{"formula": "m-hafnia", "case": "S on the O site adjacent to Ba on the Hf site, -1 charge state, spin-1/2, at the O site with 3 Hf neighbors at an average distance of 2.08 Å, near-C1 symmetry", "xc": "PBEsol on HSE06 geometries", "remark": "this charge is never the stable one", "total net spin on barium atoms [electrons]": 0.03, "total net spin on hafnium atoms [electrons]": 0.02, "total net spin on oxygen atoms [electrons]": 0.44, "total net spin on sulfur atoms [electrons]": 0.51}